With DFT (PBEsol), we obtain for Pd3Si2 (space group R-3m, no. 166) (+2.4% (0001) biaxial strain) a lowest optical phonon at the zone centre (negative if imaginary) of 64.00 cm⁻¹.

Calculations on BaCu2S2 (space group I41/amd, no. 141) with DFT (r2SCAN) yield a lowest optical phonon at the zone centre (negative if imaginary) of 31.49 cm⁻¹, a mean electronic relative permittivity of 5.363 and a long-wavelength refractive index (mean over directions) of 2.316.